intermetallic VPt₂Pd₆ (Fmmm) / PBEsol+DMFT / largest lasting moment of a d shell in the paramagnet: 0.339 μB / largest instantaneous moment of a d shell: 1.923 μB
rubidium sodium rhodium bromide (Rb₂NaRhBr₆) (P3̄m1), neutral Br vacancy, periodic cell with 30 atoms / PBEsol+DMFT / largest lasting moment of a d shell in the paramagnet: 0.888 μB / largest instantaneous moment of a d shell: 1.253 μB
cesium copper fluoride (CsCuF₃) (I4/mcm), (100) face, 6.5 Å thick layer / PBEsol+DMFT / largest lasting moment of a d shell in the paramagnet: 0.940 μB / largest instantaneous moment of a d shell: 0.976 μB
intermetallic FeCo₄Pd₂Pt₃ (Pmm2) / PBEsol+DMFT / largest lasting moment of a d shell in the paramagnet: 2.698 μB / largest instantaneous moment of a d shell: 2.886 μB
tantalum titanium carbide (TaTi₄C₅) (I4/m), Si on the C site (next to 2 Ta and 4 Ti), substituted fraction x = 1/15 / PBEsol+DMFT / largest lasting moment of a d shell in the paramagnet: 0.048 μB / largest instantaneous moment of a d shell: 1.516 μB
potassium strontium niobium oxide (KSr₂Nb₃O₉) (P3̄m1) / PBEsol+DMFT / largest lasting moment of a d shell in the paramagnet: 0.144 μB / largest instantaneous moment of a d shell: 1.444 μB
iron indium selenide (FeIn₂Se₄) (I4̄2m), (101) face, 10.3 Å thick layer / PBEsol+DMFT / largest lasting moment of a d shell in the paramagnet: 3.812 μB / largest instantaneous moment of a d shell: 3.851 μB
intermetallic Y₃Fe₄Ga₄ (I4̄2m), neutral Y vacancy, periodic cell with 33 atoms / PBEsol+DMFT / largest lasting moment of a d shell in the paramagnet: 1.202 μB / largest instantaneous moment of a d shell: 2.100 μB